{"formula": "monoclinic AgMnBr3", "sg": "C2/m, #12", "case": "(010) surface, 12.2 Å thin film", "xc": "hybrid DFT (HSE06)", "electron affinity [eV]": 3.68}